Calculations on AlB2-type tantalum diboride (space group P6/mmm, No. 191) with r²SCAN yield a density of electronic states g(E) within roughly 0.2 eV on either side of the Fermi level of 0.324 states/eV per atom and an avg. Fermi velocity v_F of 9.073 10⁵ m/s.
Calculations on the (11-20) RbMoTeO6 surface (space group P312, No. 149) (5.3 Å film) with GGA-PBEsol (remark: doubtful: the cell's symmetry or starting geometry may have kept it from a lower structure) yield a density of electronic states g(E) within roughly 0.2 eV on either side of the Fermi level of 0.035 states/eV per atom.
With r²SCAN, we obtain for the (100) surface of Pd2In (space group Pnma) (5.6 Å film) (remark: doubtful) a density of electronic states g(E) within roughly 0.2 eV on either side of the Fermi level of 0.531 states/eV per atom.
Calculations on the (11-20) Ba2IrNiZn6 surface (space group R-3m, No. 166) (13.2 Å film) with HISS yield a density of electronic states g(E) within roughly 0.2 eV on either side of the Fermi level of 0.320 states/eV per atom.
Calculations on the (110) surface of MgHf4Zn5 (space group P4/mmm) (9.1 Å film) with GGA-PBEsol yield a density of electronic states g(E) within roughly 0.2 eV on either side of the Fermi level of 0.833 states/eV per atom.
With DFT-LDA, we obtain for the (0 0 1) Ir2Rh surface (space group Immm, No. 71) (12.1 Å film) a density of electronic states g(E) within roughly 0.2 eV on either side of the Fermi level of 1.407 states/eV per atom.
With GGA-PBEsol, we obtain for a (100) film of BaAu3Ge (about 12 Å thick (on the ordered crystal's own axes), with Zn for the outermost Au) a density of electronic states g(E) within roughly 0.2 eV on either side of the Fermi level of 0.449 states/eV per atom.
Calculations on SrAg4Ge2 (space group Cmmm, No. 65) with GGA-PBEsol yield a density of electronic states g(E) within roughly 0.2 eV on either side of the Fermi level of 0.319 states/eV per atom, an isotropic shear modulus μ (Hill approximation) of 31.21 GPa, a Young's modulus (Voigt–Reuss–Hill average) of 82.73 GPa, a ν_VRH of 0.325, a longitudinal wave velocity of the polycrystalline aggregate of 3.880 km/s and a polycrystalline transverse sound velocity of 1.974 km/s.
Calculations on the (1 1 0) ScPtPdIn surface (space group F-43m, No. 216) (4.6 Å film) with BLYP (remark: doubtful) yield a density of electronic states g(E) within roughly 0.2 eV on either side of the Fermi level of 0.507 states/eV per atom.
With r²SCAN, we obtain for RuCo2Ni (space group P-6m2, No. 187) a density of electronic states g(E) within roughly 0.2 eV on either side of the Fermi level of 0.981 states/eV per atom, an avg. Fermi velocity v_F of 3.153 10⁵ m/s, a DOS spin polarization near E_F of -16.36 % and a maximum atom-resolved spin moment of 1.943 Bohr magnetons.
Calculations on Nb2RhAu2 (space group Immm) with HISS+SOC yield a density of electronic states g(E) within roughly 0.2 eV on either side of the Fermi level of 0.531 states/eV per atom.
With HISS, we obtain for V2Mo5 (space group C2/m, No. 12) a density of electronic states g(E) within roughly 0.2 eV on either side of the Fermi level of 0.408 states/eV per atom.
Calculations on the (010) surface of TiWB2 (space group Pmc21) (4.5 Å film) with HSE yield a density of electronic states g(E) within roughly 0.2 eV on either side of the Fermi level of 0.290 states/eV per atom.
Calculations on Heusler ErPd2Sn with HSE yield a density of electronic states g(E) within roughly 0.2 eV on either side of the Fermi level of 0.372 states/eV per atom, a DOS spin polarization near E_F of 0.24 % and a maximum atom-resolved spin moment of 3.026 Bohr magnetons. Experimentally, it has an ordered moment of 5.7 μB (L2_1 (Heusler), for Er).
With r²SCAN, we obtain for the (1 1 0) VW3 surface (space group Fm-3m, No. 225) (6.6 Å film) (remark: doubtful) a density of electronic states g(E) within roughly 0.2 eV on either side of the Fermi level of 0.941 states/eV per atom.
With DFT-LDA, we obtain for the (1 0 0) VPd2NiGe2 surface (space group P21/m, No. 11) (12.4 Å film) a density of electronic states g(E) within roughly 0.2 eV on either side of the Fermi level of 0.716 states/eV per atom.
Calculations on the (10-10) Pd7Cu4Ga surface (space group P-3m1, No. 164) (7.3 Å film) with HSE (remark: doubtful) yield a density of electronic states g(E) within roughly 0.2 eV on either side of the Fermi level of 0.274 states/eV per atom.
Calculations on the (010) surface of TiAlV2C4 (space group C2/m) (4.4 Å film) with r²SCAN (remark: doubtful: the cells may differ in a second way, such as a distortion that only some of them made, so their differences needn't come from the stated change) yield a density of electronic states g(E) within roughly 0.2 eV on either side of the Fermi level of 0.271 states/eV per atom.
With GGA-PBEsol, we obtain for the (0 0 1) UMn4P2 surface (space group P42/mnm, No. 136) (3.6 Å film) (remark: doubtful) a density of electronic states g(E) within roughly 0.2 eV on either side of the Fermi level of 1.361 states/eV per atom, a DOS spin polarization near E_F of 7.34 % and a maximum atom-resolved spin moment of 0.914 Bohr magnetons.
With HSE, we obtain for the (110) surface of Rh4Al (space group I4/m) (8.4 Å film) a density of electronic states g(E) within roughly 0.2 eV on either side of the Fermi level of 0.613 states/eV per atom.
Calculations on the (11-20) surface of Ru3Ni (space group P-6m2) (6.7 Å film) with r²SCAN yield a density of electronic states g(E) within roughly 0.2 eV on either side of the Fermi level of 1.352 states/eV per atom.
Calculations on the (0 0 1) Nb8Fe surface (space group Fmmm, No. 69) (6.8 Å film) with GGA-PBEsol yield a density of electronic states g(E) within roughly 0.2 eV on either side of the Fermi level of 1.229 states/eV per atom, a DOS spin polarization near E_F of 5.76 % and a maximum atom-resolved spin moment of 1.459 Bohr magnetons.
Calculations on AgSn4Se5 (space group I4/m, No. 87) with r2SCAN+SOC yield a density of electronic states g(E) within roughly 0.2 eV on either side of the Fermi level of 0.302 states/eV per atom.
Calculations on a (110) film of GdCu (about 12 Å thick) with GGA-PBEsol yield a density of electronic states g(E) within roughly 0.2 eV on either side of the Fermi level of 1.101 states/eV per atom, a DOS spin polarization near E_F of -12.75 % and a maximum atom-resolved spin moment of 7.018 Bohr magnetons.
Calculations on the (010) surface of IrCoNiAl3 (space group Amm2) (4.1 Å film) with GGA-PBEsol yield a density of electronic states g(E) within roughly 0.2 eV on either side of the Fermi level of 0.752 states/eV per atom and a maximum atom-resolved spin moment of 0.000 Bohr magnetons.
Calculations on the (1 0 0) SrRuSb2 surface (space group P4/nmm, No. 129) (6.5 Å film) with r²SCAN (remark: doubtful) yield a density of electronic states g(E) within roughly 0.2 eV on either side of the Fermi level of 0.581 states/eV per atom.
With r2SCAN+SOC, we obtain for the (1 0 0) Pd7Cu5 surface (space group C2/m, No. 12) (10.8 Å film) a density of electronic states g(E) within roughly 0.2 eV on either side of the Fermi level of 1.206 states/eV per atom.
With GGA-PBEsol, we obtain for a (010) film of Ni5Al (about 11 Å thick ({110} on the underlying cubic axes), with Co for the outermost Ni) a density of electronic states g(E) within roughly 0.2 eV on either side of the Fermi level of 1.365 states/eV per atom, a DOS spin polarization near E_F of -61.19 % and a maximum atom-resolved spin moment of 1.662 Bohr magnetons.
Calculations on the (1 0 0) ScCoC2 surface (space group P4/nmm, No. 129) (15.0 Å film) with MS-B86bl yield a density of electronic states g(E) within roughly 0.2 eV on either side of the Fermi level of 0.231 states/eV per atom.
With GGA-PBEsol, we obtain for the (1 0 0) Ti5Sn surface (space group Cmmm, No. 65) (6.0 Å film) a density of electronic states g(E) within roughly 0.2 eV on either side of the Fermi level of 1.481 states/eV per atom.
With HSE, we obtain for the (10-11) Ta10Ge7 surface (space group P-31m, No. 162) (8.4 Å film) a density of electronic states g(E) within roughly 0.2 eV on either side of the Fermi level of 0.325 states/eV per atom.
With GGA-PBEsol, we obtain for the (0 0 1) Ba2NbO4 surface (space group I4/mmm, No. 139) (6.6 Å film) a density of electronic states g(E) within roughly 0.2 eV on either side of the Fermi level of 0.544 states/eV per atom.